First-principles data

Within r2SCAN+U+rVV10, V3As2O9 (space group P4bm) is found to have a principal component of the electric field gradient at the arsenic site of -27.9 ×10²¹ V/m², a quadrupole asymmetry parameter for arsenic of 0.07, an As NQCC (absolute value) of 210 MHz and an As NQR frequency ν$_{NQR}$ (highest line) of 105 MHz.
Within r2SCAN+rVV10, Sn4SeBr6 (space group Cm) is found to have an energy above the hull (EAH) of 36 meV per atom, an E$_{coh}$ of 3.05 eV per atom, a calculated density of 5.09 g/cm3 and a ΔE$_{f}$ with SOC of -0.721 eV per atom.
Ge$_{4}$Ho$_{3}$Pd$_{4}$ (space group No. 71) was studied in DFT-r2SCAN, where its elastic stiffness constant C$_{44}$ equals 62.0 GPa, its elastic stiffness constant C$_{55}$ equals 60.2 GPa and its elastic stiffness constant C$_{66}$ equals 74.3 GPa.
Within DFT-HSE06, CoIr$_{3}$ (space group No. 187) is found to have a computed band gap of 0.00 eV.
Within DFT-r2SCAN, BiLa$_{5}$ (space group No. 65) is found to have a bismuth 6p occupation number per atom of 3.5 and an occupied Bi 6p band center relative to the Fermi level of -2.74 eV.
CCa$_{2}$Co$_{2}$Ge$_{2}$ (space group No. 12) was studied in DFT-r2SCAN, where its elastic stiffness constant C$_{44}$ equals 66.5 GPa, its elastic stiffness constant C$_{55}$ equals 44.1 GPa, its elastic stiffness constant C$_{66}$ equals 47.1 GPa, its elastic stiffness constant C$_{15}$ equals 2.6 GPa, its elastic stiffness constant C$_{25}$ equals 5.7 GPa and its elastic stiffness constant C$_{35}$ equals -18.5 GPa.
Within r2SCAN+rVV10, CuH$_{3}$IO$_{6}$·H$_{2}$O (space group No. 19) is found to have a nearest-neighbour bond length d(H–O) of 0.97 Å, a nearest-neighbour bond length d(I–O) of 1.81 Å and a nearest-neighbour bond length d(Cu–O) of 1.91 Å.
Within DFT-r2SCAN, AgSSeY (space group No. 166) is found to have a principal component of the electric field gradient at the sulfur site of -0.49 ×10²¹ V/m², a quadrupole asymmetry parameter for sulfur of 0.00, a S NQCC (absolute value) of 0.831 MHz and a S NQR frequency ν$_{NQR}$ (highest line) of 0.415 MHz.
Y6Pd5Zn (space group Cmmm) was studied in DFT-r2SCAN, where its unscreened plasma frequency equals 4.93 eV, its rms electron group velocity at E$_{F}$ equals 5.67 ×10⁵ m/s, its ρ$_{0λ}$ product equals 12.0 ×10⁻¹⁶ Ω m², its plasma frequency along the direction where it is lowest equals 4.77 eV, its largest intraband plasma frequency equals 5.12 eV and its ρλ along the most favorable axis equals 11.1 ×10⁻¹⁶ Ω m².
CoSiTi (space group No. 62) was studied in DFT-r2SCAN, where its nearest-neighbour bond length d(Co–Si) equals 2.27 Å and its nearest-neighbour bond length d(Ti–Si) equals 2.61 Å.
Within DFT-r2SCAN, Al$_{3}$HfSc$_{4}$ (space group No. 123) is found to have a computed electronic band gap E$_{g}$ with SOC included of 0.00 eV.
As$_{3}$Ge$_{3}$Ti$_{10}$ (space group No. 189) was studied in DFT-r2SCAN, where its unscreened Drude plasma frequency ħω_p equals 2.45 eV, its minimum principal-axis bare plasma energy ħω_p,min equals 1.73 eV, its lowest plasmon energy equals 19.17 eV, its solar absorptance of an opaque sample equals 46 %, its T$_{lum}$ (film thickness 10 nm) equals 26 % and its bandwidth of hyperbolic dispersion equals 0.00 eV.